Computed values

CaNiP2O7 [P-1] by r2SCAN+U (remark: without scattering by spins) -> lattice thermal conductivity along the a axis at 300 K from the Boltzmann transport equation with r2SCAN+U 2.16 W/(m·K), lattice contribution to the thermal conductivity along b at 300 K (Peierls–Boltzmann equation, r2SCAN with a Hubbard U correction) 2.53 W/(m·K), κ_L along c at 300 K (r2SCAN+U, phonon BTE) 1.81 W/(m·K), r2SCAN+U Boltzmann-transport lattice thermal conductivity κ_l along the highest-κ direction at 300 K 2.59 W/(m·K), κ_l,avg (300 K, isotopically pure, BTE, r²SCAN+U) 2.17 W/(m·K)
CaLaCoNbO6 [Pc] by r2SCAN+U (remark: without scattering by spins) -> lattice thermal conductivity along the a axis at 300 K from the Boltzmann transport equation with r2SCAN+U 3.09 W/(m·K), lattice contribution to the thermal conductivity along b at 300 K (Peierls–Boltzmann equation, r2SCAN with a Hubbard U correction) 2.60 W/(m·K), κ_L along c at 300 K (r2SCAN+U, phonon BTE) 3.05 W/(m·K), r2SCAN+U Boltzmann-transport lattice thermal conductivity κ_l along the highest-κ direction at 300 K 3.14 W/(m·K), κ_l,avg (300 K, isotopically pure, BTE, r²SCAN+U) 2.93 W/(m·K)